At the HSE level, O interstitial near SiO2 on both polar faces of Al0.25Ga0.75N (0.4 Å into the amorphous SiO2 from interface 2, the N face, (000-1), of Al0.25Ga0.75N against SiO2, bonded to 1 N + 1 Si at charge +1, bonded to 1 Al + 1 Ga + 1 Si at charge -2) (remark: one site in one model; a metastable level; this method missed its lab check; includes rebonding) shows a defect transition level above the valence band of Al0.25Ga0.75N for charge -1 → 0, without lattice relaxation after the transition of 0.78 eV, an E(q = 0, geometry of q = -1) − E(q = 0, relaxed geometry) of 2.82 eV and a mass-weighted displacement ΔQ between charge states 0 and -1 of 4.3 amu^½ Å.